Formula; Symmetry; System; Theory; Result
4H-silicon carbide; -; O–Ga complex (O_i–Ga_Si); r²SCAN; metastable (2−/3−) CTL above the VBM 1.52 eV
Y2Ni12As7(11-20) surface; P-6, hexagonal; top layer Y (out of Y2As), then As; r²SCAN; electron work function 3.7 eV
Zn2GeSiN4; P2_1, monoclinic; Eu substitutional on Zn (EuZn), site 2a at 0.08 0 0.37; r2SCAN with HSE06 band edges; luminescence band width at room temperature for capture of a hole by the defect with charge 0 0.43 eV
La2Si2O7; P1; P on Si's site, site 1a at 0.46 0.87 0.05; HSE; "(+/−) CTL above the VBM 4.95 eV; (+/−) CTL below the CBM 1.21 eV"
Sc2MgZn3(0001) surface; P-3m1, trigonal; top layer Zn, then Sc; r²SCAN; electron work function 4.1 eV
C8H10K2N2Zn; C2/c; (11-1) surface, ending in H over half a plane of H, H and C; r2SCAN+rVV10; surface formation energy 0.2 J m⁻²
ZnBeTe2; Pmn2_1, orthorhombic; Li substitutional on Zn (LiZn), in the growth that favours it most; r2SCAN+rVV10 with HSE06 band edges; "formation energy (charge 0, Fermi level at VBM) 0.94 eV; formation energy (charge -1, Fermi level at VBM) 1.00 eV"
luzonite-type InGa3As4; -; Ga vacancy (VGa), in the growth that favours it most; r2SCAN+rVV10 with HSE06 band edges; "formation energy (charge +3, Fermi level at VBM) 2.51 eV; formation energy (charge +2, Fermi level at VBM) 2.56 eV; formation energy (charge +1, Fermi level at VBM) 2.19 eV; formation energy (charge 0, Fermi level at VBM) 2.83 eV; formation energy (charge -1, Fermi level at VBM) 3.11 eV; formation energy (charge -2, Fermi level at VBM) 3.59 eV"
CaMn2Bi2(1 0 0) surface; P2_1/m, monoclinic; top layer Ca, then 2 Bi, from the bulk band edges; HSE; ionization potential (IP) 2.0 eV
lithium metaborate; I-42d, tetragonal; Gd substitutional on Li (GdLi), in the growth that favours it most; r2SCAN with HSE06 band edges; defect formation enthalpy with the Fermi energy at midgap 4.46 eV
SrNb0.75Ti0.25O3; Pm-3m, cubic; chemically disordered alloy; r²SCAN; "mixing energy -15.4 meV per atom; regular solution parameter Ω -0.411 eV per shared site; density 5.64 g/cm^3; departure of the cell volume from Vegard's law (positive if larger) -0.3 %"
hafnium titanate; P2/c, monoclinic; Nb substitutional on Hf (NbHf); DD-RSH-CAM; "(+/0) CTL above the VBM 3.63 eV; (+/0) CTL below the CBM 2.16 eV"